Calculated properties

- amorphous SiO2 with 4.1 OH per nm², band of the symmetric Si-O stretch of O bonded to two Si (mixed with the rock of CH3 bonded to Si; motion of the slab's own bonds; 2 modes per cell) at the reacting site after the step O-H* + O-SiMe2(NMe2)* → (O)2SiMe2* + HNMe2 (earlier: SiMe2(NMe2)2 binds at O-H and loses NMe2 as HNMe2), 1.5 nm² cell: r2SCAN+rVV10 (remark: such values missed their lab check in r2SCAN+rVV10; one small patch, and a learned potential made the glass; the product may have lower forms; less sure, as it couples to atoms that were held) lowest harmonic frequency in the band 731 cm^-1, upper end of the band's harmonic frequency range 765 cm^-1, harmonic frequency (E ⊥ surface) 731 cm^-1, harmonic frequency for in-plane polarization 757 cm^-1
- Ir(111), with a quarter layer of O in fcc hollows (2×2), band of the bend of CH bonded to two C and Ru (mixed with the C-C stretch of CH bonded to two C and Ru; the 5th highest in wavenumber of 7 such; 7 modes per cell) at the reacting site after the step RuCp2 → C10H9Ru* + H* (RuCp2 dissociates at a C-H bond of a ring), 1.0 nm² cell: r2SCAN+rVV10 (remark: such values missed their lab check in r2SCAN+rVV10; the product may have lower forms) lowest harmonic frequency in the band 1006 cm^-1, upper end of the band's harmonic frequency range 1079 cm^-1
- (NH<sub>2</sub> + H)/Si(100)-(2×1) with one pair on every dimer and all pairs oriented alike along the row, band of the N-C stretch of CH2 bonded to C and N (mixed with the N-C stretch of CH3 bonded to N; the higher in wavenumber of 2 such; 3 modes per cell) at the reacting site after the step N-H* + Hf(NEtMe)4 → N-Hf(NEtMe)3* + HNEtMe, slab model with a cell area of 1.2 nm²: r2SCAN+rVV10 (remark: the product may have lower forms) lowest harmonic frequency in the band 1166 cm^-1, upper end of the band's harmonic frequency range 1182 cm^-1, harmonic frequency (E ⊥ surface) 1167 cm^-1, harmonic frequency for in-plane polarization 1173 cm^-1